Calculated properties

Crystal	Symmetry	Case	Functional	Remark	Result
Rh	Fm3̄m	isotropic in-plane tensile strain, (110) orientation, out-of-plane lattice spacing optimized	r2SCAN	run without spin, though a magnetic state lies lower at the highest stress; past the first instability in r2SCAN	stored elastic energy when biaxially strained by 10% 371.2 meV atom⁻¹; stored elastic energy when biaxially strained by 12% 499.9 meV atom⁻¹; stored elastic energy when biaxially strained by 14% 634.9 meV atom⁻¹; stored elastic energy when biaxially strained by 16% 771.6 meV atom⁻¹; stored elastic energy when biaxially strained by 18% 905.3 meV atom⁻¹
Si	Fd3̄m	periodically ordered alloy containing 1 B_Si per 16 Si lattice sites, neutral Si₁₅B supercell, space group F4̄3m, (111)[112̄] shear, all other stress components relaxed	r2SCAN	-	E_strain at shear strain γ = 1.4% 0.6 meV atom⁻¹; E_strain at shear strain γ = 3.5% 3.7 meV atom⁻¹; E_strain at shear strain γ = 7% 14.6 meV atom⁻¹; E_strain at shear strain γ = 10.5% 32.5 meV atom⁻¹; E_strain at shear strain γ = 14% 56.9 meV atom⁻¹; E_strain at shear strain γ = 17.5% 87.3 meV atom⁻¹
Ni-Al compound NiAl	Pm3̄m	under (112)[1̄1̄1] shear, all other stress components relaxed	r2SCAN	-	E_strain at shear strain γ = 42% 170.2 meV atom⁻¹; E_strain at shear strain γ = 45.5% 192.1 meV atom⁻¹; E_strain at shear strain γ = 49% 214.0 meV atom⁻¹; E_strain at shear strain γ = 52.5% 236.2 meV atom⁻¹
SiC	P63mc	4H polytype, in uniaxial strain normal to (11-20), lateral lattice held	r2SCAN	-	elastic strain energy per atom under a tensile strain of 18% 386.6 meV atom⁻¹; elastic strain energy per atom under a tensile strain of 21% 494.5 meV atom⁻¹; elastic strain energy per atom under a tensile strain of 24% 606.3 meV atom⁻¹; elastic strain energy per atom under a tensile strain of 27% 720.2 meV atom⁻¹; elastic strain energy per atom under a tensile strain of 30% 834.0 meV atom⁻¹; elastic strain energy per atom under a tensile strain of 33% 946.3 meV atom⁻¹